crystal; space group; functional; resistivity ρ at 300 K [micro-ohm cm]
tetragonal AgAu5Zn; #123; r²SCAN; 7.1